Computed values

interstitial F at the coincidence interface of Si-terminated NiSi2(111) with Ti-terminated TiN(111) (1 solute per 0.88 nm², 7:12 surface unit cell match, twist angle 10.9°, TiN strain -2.8% and -2.8%) was studied in r2SCAN (remark: this method missed its lab check; an idealized interface, with no sites tried inside the TiN; the conductor would break within itself first), where its Rice-Wang change in cleavage work per impurity atom (negative when embrittling), impurity left on the NiSi₂ side of the cleaved interface equals -1.55 eV and its ΔW_sep/A, solute on the NiSi₂ fracture surface equals -0.28 J/m². Within PBEsol on HSE06 geometries, the Fe(Hf) defect in monoclinic HfO₂ (charge -2, spin 2, about C1 symmetry, nucleus: O with 3 Hf at 2.08 to 2.19 Å and 1 Fe at 2.31 Å, 2.31 Å from the atom with the most spin) is found to have a ¹⁷O hyperfine coupling (A_xx + A_yy + A_zz)/3 of -7.32 MHz, an A_dip(¹⁷O) (A∥ = A_iso + 2A_dip) of -2.05 MHz, a ¹⁷O quadrupole coupling constant of 0.50 MHz and an integrated spin magnetization in the atom's Voronoi volume of 0.040 electrons.